First-principles data

Within r²SCAN+rVV10//rev-vdW-DF2, the reaction Mo(N(CH3)2)4(g) + 3 CH3CH2OH(g) → Mo(s) + HN(CH3)2(g) + 3 CH3CHO(g) + 3/2 C2H2(g) + 3 HCN(g) + 17/2 H2(g) (remark: this method missed its lab check, putting depositions too far uphill) is found to have a reaction energy (electronic) of 13.08 eV, a reaction free energy at 200 °C with each gas at 1 bar of 2.16 eV, a reaction free energy at 300 °C with each gas at 1 bar of 0.36 eV and a reaction free energy at 400 °C with each gas at 1 bar of -1.46 eV.

the reaction Ru(CH3)Cp(CO)2(g) + CH3OH(g) → Ru(s) + CpH(g) + HCHO(g) + 2 CO(g) + CH4(g) was studied in r²SCAN+rVV10//rev-vdW-DF2 (remark: this method missed its lab check, putting depositions too far uphill), where its reaction energy (electronic) equals 2.43 eV, its reaction free energy at 200 °C with each gas at 1 bar equals 0.14 eV, its reaction free energy at 300 °C with each gas at 1 bar equals -0.27 eV and its reaction free energy at 400 °C with each gas at 1 bar equals -0.68 eV.